DFT results

Q: What does r2SCAN+rVV10 give for a Bi-for-Ti substitution in N2 O1 Ti6 (P$\bar{3}$1m) (dopant: Bi, 16.7%)?
A: The D(E) averaged from about 0.4 eV below to about 0.4 eV above E$_{F}$ is 0.453 states/eV per atom.

Q: What does r2SCAN meta-GGA give for In3 Mg2 Ni3 (P6$_{3}$/mcm)?
A: The D(E) averaged from about 0.4 eV below to about 0.4 eV above E$_{F}$ is 0.365 states/eV per atom.

Task: estimate the DFT-LDA result for Ca1 Ga5 Pt1 (P4/mmm).
Answer: D(E) averaged from about 0.4 eV below to about 0.4 eV above E$_{F}$ 0.302 states/eV per atom

Task: estimate the r2SCAN meta-GGA result for a neutral H interstitial in Ca5Mg (P-6m2) (24-atom cell).
Answer: D(E) averaged from about 0.4 eV below to about 0.4 eV above E$_{F}$ 1.029 states/eV per atom

Q: What does r2SCAN meta-GGA give for a neutral Ni-on-Cr antisite defect in Cr1 Ni3 (P6$_{3}$/mmc) (24-site supercell)?
A: The D(E) averaged from about 0.4 eV below to about 0.4 eV above E$_{F}$ is 1.366 states/eV per atom, the electron spin polarization in an energy window around E$_{F}$ is -37.90 %, the net spin magnetic moment per cell is 2.668 μ_B and the largest atomic spin magnetic moment is 2.686 μ_B.

Q: What does LAK give for Al1 Cr7 Ta3 V1 (P3m1)?
A: The D(E) averaged from about 0.4 eV below to about 0.4 eV above E$_{F}$ is 0.699 states/eV per atom.

Task: estimate the DFT (PBEsol) result for the neutral Sb vacancy in Au1 Sb1 (Fm$\bar{3}$m) (32-site supercell).
Answer: D(E) averaged from about 0.4 eV below to about 0.4 eV above E$_{F}$ 0.489 states/eV per atom

Q: What does DFT (PBEsol) give for the neutral Ba vacancy in Ba1 Co2 O5 Y1 (P4/mmm) (36-site supercell)?
A: The D(E) averaged from about 0.4 eV below to about 0.4 eV above E$_{F}$ is 0.706 states/eV per atom, the electron spin polarization in an energy window around E$_{F}$ is -46.75 %, the net spin magnetic moment per cell is 9.395 μ_B and the largest atomic spin magnetic moment is 0.977 μ_B.

Q: What does SOGGA give for the neutral Hf vacancy (next to 4 Hf and 12 Zn) in Hf3 Sc1 Zn8 (P3m1) (36-site supercell)?
A: The D(E) averaged from about 0.4 eV below to about 0.4 eV above E$_{F}$ is 0.808 states/eV per atom.

Task: estimate the rMS-RPBEl result for a neutral native C interstitial in Al2 C3 Nb2 Ti3 (R$\bar{3}$m) (40-site supercell).
Answer: D(E) averaged from about 0.4 eV below to about 0.4 eV above E$_{F}$ 0.366 states/eV per atom

Task: estimate the r2SCAN meta-GGA result for Ge1 Pt4 Si1 Zn2 (Pm).
Answer: D(E) averaged from about 0.4 eV below to about 0.4 eV above E$_{F}$ 0.293 states/eV per atom and ΔH$_{mix}$ relative to Pt$_{2}$ZnSi (P21/m) and Pt$_{2}$ZnGe (P21/m) 11.01 meV/atom

Q: What does SG4 give for the neutral Cu vacancy in Al1 Cu2 In1 Pt2 Ti2 (P$\bar{4}$m2) (32-site supercell)?
A: The D(E) averaged from about 0.4 eV below to about 0.4 eV above E$_{F}$ is 0.469 states/eV per atom.